Simulation summary

At the r2SCAN+rVV10 level, a C atom (in C2F3O2; bonded to 3 F and C) of reacted CF3COOH (split into C2F3O2 (on Hf) and H (on O)) on OH-terminated amorphous HfO2 (6.7 OH nm⁻²) (areal coverage of 0.84 per square nanometer) (remark: one small patch, and a learned potential made the glass; other products may be lower) shows a min. C-F bond distance of 1.34 Å, a largest bonded C–F distance of 1.35 Å, a C-C bond distance of 1.54 Å and a height z (z = 0 at the top heavy atom of the adsorbate-free surface) of 0.9 Å.
According to r2SCAN+rVV10, a C atom (bonded to 2 F and 2 C; one of 4 alike) of gaseous octafluorocyclobutane (C4F8) (gas phase, single molecule) has a min. C-F bond distance of 1.33 Å, a largest bonded C–F distance of 1.34 Å and a C-C bond distance of 1.57 Å.
According to r2SCAN+rVV10, a C atom (in C2F3O2; bonded to 3 F and C) of the adsorbed product of the step OH* + CF3COOH → O2CCF3* + H2O on SiO2(101) (α-cristobalite, single SiOH: 4.9 nm⁻²) (areal coverage of 0.61 per square nanometer) (remark: the product may have lower forms) has a min. C-F bond distance of 1.33 Å, a largest bonded C–F distance of 1.35 Å, a C-C bond distance of 1.55 Å and a height z (z = 0 at the top heavy atom of the adsorbate-free surface) of 2.2 Å.
At the r2SCAN+rVV10 level, a C atom (bonded to 2 F and C, and to O of the surface; one of 2 alike) of intact adsorbed hexafluorobutadiene on bare a-InGaZnO4 (areal coverage of 0.86 per square nanometer) (remark: one small patch, and a learned potential made the glass; a bond of the surface opens) shows a min. C-F bond distance of 1.34 Å, a largest bonded C–F distance of 1.45 Å, a C-C bond distance of 1.54 Å, a C–O bond length to the surface of 1.32 Å and a height z (z = 0 at the top heavy atom of the adsorbate-free surface) of -0.3 Å.